Simulation summary

amorphous In-Zn oxide (In:Zn = 1:5), O atom (neighbours Zn at 2.00 Å (which has 5 O), Zn at 2.01 Å (4 O), Zn at 2.11 Å (5 O), Zn at 2.12 Å (4 O), In at 2.24 Å (6 O); 3.9 Å from the defect) at interstitial H (charge -1; as H on metal; nearest metals Zn at 1.6 Å, Zn at 1.7 Å, Zn at 2.9 Å, Zn at 3.2 Å and Zn at 3.2 Å) / HSE06 ΔSCF on r²SCAN geometries (remark: not checked against measurements; a learned potential made the glass; usually not the lowest form at this charge; includes a lasting rearrangement of the glass; without the cell's charged background, about 0.2 eV higher per unit of positive charge) / O 1s core-level shift (CLS) from the mean O binding energy in the pristine film -0.17 eV
gas-phase dissociative electron attachment e⁻ + BMe2(hfac) → BMe2⁻ + hfac, hfac: hexafluoroacetylacetonato / r²SCAN-D4//ωB97X-D3(BJ) (remark: not checked against measurements) / thermochemical threshold at 0 K 5.56 eV
a-SiO2 (4.1 OH/nm²), C atom (in a molecule with no bond to the surface; bonded to H, 2 C and Ru; C-C 1.43 to 1.52 Å, C-Ru 2.18 Å; one of 4 alike) of intact adsorbed (benzene)(1,3-cyclohexadiene)ruthenium, adsorbed at a surface density of 0.69 × 10¹⁴ per cm² / r²SCAN ΔSCF on r²SCAN+rVV10 geometries (remark: not checked against measurements; one small patch, and a learned potential made the glass; the surface is metastable, as it has a lower form) / core-level C 1s binding-energy shift (relative to C bonded to H, 2 C and Ru in gaseous Ru(C6H6)(chd), a mean over 4 such atoms) -0.14 eV / initial-state part of the C 1s shift (relative to C bonded to H, 2 C and Ru in gaseous Ru(C6H6)(chd), a mean over 4 such atoms) 0.53 eV / final-state (screening) part of the C 1s shift (relative to C bonded to H, 2 C and Ru in gaseous Ru(C6H6)(chd), a mean over 4 such atoms) -0.67 eV
As dangling-bond defect (two Ga back bonds) in the near-interface region of the Al2O3/GaAs(001) stack with As-terminated GaAs, 0.7 Å into the GaAs from interface 1, the upper As-terminated (001) face of GaAs against Al2O3, total charge -1, reaction: As-H + H in a bond of the channel → bare As + H2 / r²SCAN (remark: one path at one site in one model; the bonds that change differ from those named; the H2 is bound to the site; an end point may not be fully relaxed; more than one step, with one saddle converged; the path dips below its end; only H's modes are counted, with one too many at the saddle; not checked against measurements) / zero-point vibrational energy (ZPVE) correction to the forward barrier height, with H -0.049 eV / zero-point correction to the forward migration or reaction barrier for ²H -0.035 eV / change in reverse barrier height due to zero-point energy, H case -0.083 eV / ZPVE correction to the reverse reaction barrier with D -0.059 eV / ZPE correction to the reaction energy (H) 0.034 eV / reaction ZPE change, products minus reactants, with D 0.024 eV
vitreous CaMgSi2O6, reaction Si-O + NH3 → Si-NH2 + H-O of one molecule with one Si-O bond, one bond selected for low product energy, r = 1.65 Å, CN(attacked Si) = 4 O, CN(leaving O) = 1 Si + 2 Mg, angles to the bond at the leaving atom 113° and 125° / PBE0-D3(BJ) on r²SCAN+rVV10 geometries (remark: the same calculation in r2SCAN+rVV10 missed its lab check on reaction energies; a learned potential made the glass; other bonds change too; the search is unsure in glasses with a metal) / energy change on reaction, starting from the free gas and the gas-free glass (negative when favoured) -0.15 eV
rhombohedral Sb2Te3, point defect B_Te, Wyckoff 6c, CN = 3 (Sb), d_avg = 3.00 Å / r²SCAN+rVV10 / Bader charge of the B atom in charge state -1 -0.11 e / Bader charge of the B atom in charge state -3 -0.17 e
initially bare Ru(10-10), after adsorbing 2.2 N per nm², 0.92 nm² cell / RPBE//r²SCAN+rVV10 (remark: r2SCAN+rVV10 missed its lab check on level shifts; r2SCAN+rVV10's magnetism here may be an artefact) / Φ 4.87 eV / ΔWF vs. unmodified surface 0.31 eV
reaction RuCp2* → Ru(Cp)* + (Cp)* on Al-terminated RuAl(100) precovered with 14.9 Al per nm², surface cell area 1.61 nm² / harmonic transition-state theory on optB88-vdW//rev-vdW-DF2 (remark: the same calculation in rev-vdW-DF2 missed its lab check on clean surfaces' barriers; the layer is metastable; DFT didn't follow the whole path; may be too fast, as any rise to the separated fragments isn't counted) / log10 k_fwd (s⁻¹) at 200 °C 11.9 / log10 k_fwd (s⁻¹) at 300 °C 12.1 / log10 k_fwd (s⁻¹) at 400 °C 12.2 / log10 of the reactive sticking probability at 300 °C 0.0
alpha-Al2O3 [R-3c, #167], point defect Hf_Al, defects of charge -1, no scattering by free electrons or holes, mean over crystal directions / r²SCAN + T-matrix and Boltzmann transport (remark: this method missed its lab check on dopants that give free carriers; the defect's scattering is probably a little low; may not be converged in the phonon mesh) / phononic thermal conductivity at room temperature with 1 × 10¹⁷ defects per cubic centimeter 39.5 W/(m K) / 300 K lattice thermal conductivity at a defect density of 1E18 cm-3 38.9 W/(m K) / kL (300 K, defect conc. 1e19 cm⁻³) 35.5 W/(m K) / κL at room temperature with 1 × 10²⁰ defects/cm³ 23.5 W/(m K) / κph (T = 300 K, n_def = 1 × 10²¹ cm⁻³) 9.06 W/(m K)
gaseous RhO2, name: rhodium dioxide / ωB97M-V//ωB97X-D3(BJ) / EA (adiabatic) 2.73 eV
a Si dangling bond (backed by three Si) near the interface of SiO2 on Si(001) (model 3), 0.8 Å into the Si from interface 2, total charge 0, reaction: Si• + HCl → Si-Cl + H / LC-ωPBE (remark: one path at one site in one model; may include a change elsewhere in the stack; not checked against measurements) / energy of the separated products relative to the separated reactants 1.14 eV
zinc-blende AlAs [F-43m], vacancy of Al next to interstitial H, charge -2, atom: Al with 4 As at 2.41 to 2.49 Å, 3.9 Å from the defect / PBEsol ΔSCF on r²SCAN geometries (remark: such values missed their lab check, which had only other elements; one k-point can split like atoms by about 0.3 eV) / Al 2p BE shift vs. pristine crystal -0.73 eV
OH-terminated a-InGaZnO4, reconstructed, with 3.4 F/nm² substituted for OH, recoil ejection of InF from the surface, outward normal recoil of the entire InF group, E = 8.959 eV (4 In-O + 1 In-F bonds to the substrate, In depth 1.99 Å from the topmost atom), 1.16 nm² lateral cell, 0 K, 1 trajectory, ejected fragment = kicked atoms + ligands carried along − any that split off / r²SCAN molecular dynamics (remark: may be off, as the trajectory didn't conserve energy well; a learned potential made the glass) / rise of the leaving fragment at t = 193.3 fs 3.50 angstrom / rise of the leaving fragment at t = 269.8 fs 4.01 angstrom / rise of the leaving fragment at t = 335.8 fs 4.51 angstrom / rise of the leaving fragment at t = 421.3 fs 5.00 angstrom / rise of the leaving fragment at t = 497.8 fs 5.50 angstrom
Al(N(CH3)2)F2 adsorbate on Ni2Al3(10-11) with Al termination / detailed balance with unit sticking on optB88-vdW//rev-vdW-DF2 (remark: the same calculation in rev-vdW-DF2 missed its lab check on binding energies) / log10 k_des (s⁻¹) at 200 °C -12.9 / log10 k_des (s⁻¹) at 300 °C -7.5 / log10 k_des (s⁻¹) at 400 °C -3.7
surface obtained by adsorbing 3.1 HF per nm² on the bare (001) face of anatase TiO2, removal of one surface atom as TiF4(g), 1.28 nm² surface cell / rev-vdW-DF2//r²SCAN+rVV10 (remark: not checked against measurements; a rebuilt layer, which a real surface needn't reach; an upper bound; the starting surface has a lower form) / energy of removal at the most favourable site found, using surface ligands where any are needed 5.53 eV
single Co adatom on Ta(110) with Ru in a quarter of its top layer / GGA-PBEsol (remark: not checked against measurements; may be too low, as the atom has already sunk at this saddle; the added element's arrangement is assumed) / activation barrier for atomic exchange between the adatom and the surface layer 0.565 eV
a free-standing (111) film of 5 cation layers cut from rhombohedral (R3) HfO2, indexed on a 5.1 × 5.1 × 5.1 Å cell, with 2 × (O replaced by NH) on each face per 44 Å² cell, faces named by its polarization as cut / LDA on r²SCAN+rVV10 geometries (remark: not checked against measurements; the film left that phase as it relaxed, and what it became depends on the search; sensitive to the arrangement of H) / E_vac at the face with positive polarisation charge referenced to E_vac at the face with negative polarisation charge 0.00 eV
gas-phase reaction Ti(CH3)Cl3 + H2O2 → Ti(CH3)(OOH)Cl2 + HCl / transition-state theory with Eckart tunneling on PBE0-D3(BJ)//ωB97X-D3(BJ) (remark: the same calculation in ωB97M-V missed its lab check on rates) / log₁₀ of the second-order rate constant (cm³ molecule⁻¹ s⁻¹) in the infinite-pressure limit at 100 °C -17.9 / log₁₀ of the second-order rate constant (cm³ molecule⁻¹ s⁻¹) in the infinite-pressure limit at 200 °C -17.2 / log₁₀ of the second-order rate constant (cm³ molecule⁻¹ s⁻¹) in the infinite-pressure limit at 300 °C -16.7 / log₁₀ of the second-order rate constant (cm³ molecule⁻¹ s⁻¹) in the infinite-pressure limit at 400 °C -16.3
dissociation of adsorbed SiH2Br2 into adsorbed SiH2Br and Br on Mo/Si-terminated tetragonal MoSi2(110) / r²SCAN+rVV10//rev-vdW-DF2 (remark: the same calculation in rev-vdW-DF2 missed its lab check; it probably has a faster way to split; the saddle is mainly another motion than the bond's breaking) / activation barrier relative to the adsorbed reactant 0.21 eV / transition-state energy relative to the gas-phase reactant -1.85 eV
gaseous Ru(dmbd)(CO)2, name: dicarbonyl(2,3-dimethylbutadiene)ruthenium / G0W0@ωB97X-D3(BJ)//ωB97X-D3(BJ) (remark: not checked against measurements) / binding energy of occupied level 13, counted from the highest, with levels of like energy grouped 15.3 eV / binding energy of occupied level 14, counted from the highest, with levels of like energy grouped 15.5 eV / binding energy of occupied level 15, counted from the highest, with levels of like energy grouped 16.3 eV / binding energy of occupied level 16, counted from the highest, with levels of like energy grouped 16.8 eV / binding energy of occupied level 17, counted from the highest, with levels of like energy grouped 18.3 eV / binding energy of occupied level 18, counted from the highest, with levels of like energy grouped 20.1 eV
GaN, point defect Sr_Ga, charge +1, spin 1, about Cs symmetry, nucleus: Ga with 4 N at 1.92 to 1.96 Å, 1.96 Å from the atom with the most spin, mean of 2 alike / PBEsol on HSE06 geometries / nuclear quadrupole coupling constant (NQCC) of gallium-69 15.7 MHz / Voronoi atomic spin population ρ -0.003 electrons
amorphous In-Ga oxide (In:Ga = 2:1), Ga atom (bonded to 5 O; 2.95 Å from the defect) at interstitial H (charge -1; as H on metal; nearest metals In at 2.0 Å, In at 2.0 Å, Ga at 3.0 Å, Ga at 3.2 Å and In at 3.5 Å) / r²SCAN (remark: such values missed their lab check; a learned potential made the glass; usually not the lowest form at this charge; includes a lasting rearrangement of the glass) / C_Q (e²qQ/h) of ⁷¹Ga -28.2 MHz / ηQ 0.18
aqueous cleavage of the Ge-Ge bond of Ge(OH)-Ge at a corner of a ten-atom cage cut from germanium and capped with H, as on a (111) face (a cluster model of germanium) by water, +3 explicit H2O, pure H2O, associative / LC-ωPBE-D3(BJ)/SMD//B3LYP-D4 (remark: this method missed its lab check; no saddle was found, so a constrained structure stands in for it; in ωB97M-V/SMD it lies below a neighboring minimum, so is no barrier from that side) / free energy of the second transition state (Ge–Ge bond breaking) with respect to the isolated reactants at 25 °C 158.1 kJ mol⁻¹
monoclinic ZrO2 [P2_1/c, #14], Ta_Zr-C_O pair, charge 0, spin 1/2, on the O site with 4 Zr at a mean 2.21 Å, about C1 symmetry, nucleus: O with 3 Zr at 2.15 to 2.28 Å and 1 Ta at 2.21 Å, 2.54 Å from the atom with the most spin / HSE (remark: this charge is never the stable one) / smallest-magnitude principal value of the ¹⁷O hyperfine tensor -13.2 MHz / intermediate-magnitude principal value of the ¹⁷O hyperfine tensor -13.7 MHz / largest-magnitude principal value of the ¹⁷O hyperfine tensor -41.5 MHz / core-polarization contribution to the ¹⁷O isotropic hyperfine coupling constant 7.25 MHz